First-principles data

La<sub>2</sub>AuCu (100) surface (Pmn2<sub>1</sub>), 9.3 Å film
functional: r2SCAN+rVV10
work function φ: 3.18 eV

Y<sub>3</sub>PTe<sub>2</sub> (10-10) surface (P-3m1), 7.1 Å film
functional: PBEsol
work function φ: 3.38 eV

Ag<sub>2</sub>Cu<sub>7</sub> (110) surface (Immm), 8.4 Å film
functional: PBEsol
work function φ: 4.77 eV

cubic K<sub>2</sub>IrBr<sub>6</sub> (111) surface, 5.9 Å film
functional: PBEsol
work function φ: 5.83 eV

La<sub>3</sub>Pt<sub>3</sub>Ni (100) surface (Imm2), 10.1 Å film
functional: r2SCAN
work function φ: 3.30 eV

Sc<sub>6</sub>Au<sub>5</sub>Ag, (010) slab, about 7 Å thick ({110} on the underlying cubic axes), with Li for the outermost Au
functional: OFR2
work function φ: 3.62 eV

MoNi<sub>2</sub>, (001) slab, about 8 Å thick ({0001} on the underlying hexagonal axes), with Pt for the outermost Ni
functional: r2SCAN
work function φ: 5.31 eV

MgY2Ag (P4/mmm), (110) surface, 10.4 Å film
functional: HISS
work function φ: 3.64 eV

ordered Hf<sub>0.5</sub>Zr<sub>0.25</sub>Ti<sub>0.25</sub>N (11-20) surface (R-3m), 7.9 Å film
functional: r2SCAN
work function φ: 3.28 eV

La5Ir2 (C2/c), (001) surface, 3.6 Å film
functional: optB88-vdW
work function φ: 1.80 eV

Ti<sub>2</sub>VSi<sub>2</sub> (100) surface (P4/mbm), 9.6 Å film
functional: vdW-DF2
remark: doubtful
work function φ: 4.39 eV

Mg<sub>4</sub>YPt<sub>2</sub> (001) surface (P4<sub>2</sub>/mnm), 11.1 Å film
functional: TM
work function φ: 3.87 eV